| crystal | symmetry | theory | volume [Å³ per atom] |
|---|---|---|---|
| Ta₂NbAu | P4/mmm | HSE06 | 18 |
| MgHg2BeZn2S6 | Cm | r2SCAN | 21 |